DFT results

When the etch step (*O)SiF3 + HCl(g) → *OH + SiClF3(g) (HCl breaking the last Si-O back bond; once the site has reacted with 2 HF) on amorphous SiO2 with 1.4 free OH per nm² (at the Si that starts bonded to F at 1.56, F at 1.57, F at 1.58 and O at 1.59 Å, whose 1.59 Å bond breaks, 1.45 nm² cell) is calculated with transition-state theory on r2SCAN+rVV10 (remark: this method missed its lab check on barriers; one patch of a glass that a learned potential made; one site of one small amorphous model; the surface is metastable, as it has a lower form), the log10 of the rate of crossing the barrier in s⁻¹ (from the gas at 1 Torr, per free site, 25 °C) is -13.2, the log10 of the rate of crossing the barrier in s⁻¹ (from the gas at 1 Torr, per free site, 250 °C) is -6.8, the log10 of the rate of crossing the barrier in s⁻¹ (from the gas at 1 Torr, per free site, 600 °C) is -3.2, the log10 of the rate constant of crossing the barrier in s⁻¹ (from the adsorbed state, 25 °C) is -7.8, the log10 of the rate constant of crossing the barrier in s⁻¹ (from the adsorbed state, 250 °C) is 0.3 and the log10 of the rate constant of crossing the barrier in s⁻¹ (from the adsorbed state, 600 °C) is 4.5.

When the reaction Si2H6(g) → Si2H5* + H* (dissociative adsorption) at neighbouring atoms of two dimers in one row (bare Ge and bare Ge) on clean germanium (001) surface with a 2×1 reconstruction (lateral cell area of 2.56 nm²) is calculated with transition-state theory on RPBE//r2SCAN+rVV10 (remark: r2SCAN+rVV10 missed its lab check on barriers), the log10 of the rate of crossing the barrier in s⁻¹ (from the gas at 1 Torr, per free site, 300 °C) is -5.6, the log10 of the rate of crossing the barrier in s⁻¹ (from the gas at 1 Torr, per free site, 400 °C) is -4.6 and the log10 of the rate of crossing the barrier in s⁻¹ (from the gas at 1 Torr, per free site, 500 °C) is -3.9.

When the reaction N-H* + SnCl4 → N-SnCl3* + HCl (first ligand exchange) on β-Si3N4(0001) functionalized with 6.0 NH2 and 6.0 NH per square nanometer (lateral cell size 1.50 nm²) is calculated with transition-state theory on rev-vdW-DF2//r2SCAN+rVV10 (remark: r2SCAN+rVV10 missed its lab check on barriers), the log10 of the rate of crossing the barrier in s⁻¹ (from the gas at 1 Torr, per free site, 200 °C) is -2.2, the log10 of the rate of crossing the barrier in s⁻¹ (from the gas at 1 Torr, per free site, 300 °C) is -1.8, the log10 of the rate of crossing the barrier in s⁻¹ (from the gas at 1 Torr, per free site, 400 °C) is -1.5, the log10 of the rate constant of crossing the barrier in s⁻¹ (from the adsorbed state, 100 °C) is -4.0, the log10 of the rate constant of crossing the barrier in s⁻¹ (from the adsorbed state, 200 °C) is -0.6 and the log10 of the rate constant of crossing the barrier in s⁻¹ (from the adsorbed state, 300 °C) is 1.6.

When the etch step Cl2(g) → Cl (on a further Si) + Cl (on its neighbour Si), with the surface's Si-Si and Si-Si parted, and Si-H formed (the first reaction of Cl2 near the Si-Si back bond of (*Si)3SiH) on Si(111) capped by a monolayer of H, one on each topmost Si (A = 1.15 nm² per surface cell) is calculated with transition-state theory on r2SCAN+rVV10 (remark: this method missed its lab check on barriers; another bond may react more easily), the log10 of the rate of crossing the barrier in s⁻¹ (from the gas at 1 Torr, per free site, 25 °C) is -4.0, the log10 of the rate of crossing the barrier in s⁻¹ (from the gas at 1 Torr, per free site, 250 °C) is -1.2, the log10 of the rate of crossing the barrier in s⁻¹ (from the gas at 1 Torr, per free site, 600 °C) is 0.3, the log10 of the rate constant of crossing the barrier in s⁻¹ (from the adsorbed state, 25 °C) is 2.6 and the log10 of the rate constant of crossing the barrier in s⁻¹ (from the adsorbed state, 250 °C) is 6.7.